Computed values

Q: What does r²SCAN with semicore states give for an O atom (bonded to 2 In and 1 Ga at 1.86 to 2.18 Å) in amorphous InGaZnO4 (cooled at 270 K/ps) (defect-free, quenched sample 7) (remark: such values missed their lab check; a learned potential made the glass; the sign means little, as η is near 1)?
A: The C_Q(¹⁷O) is 4.42 MHz.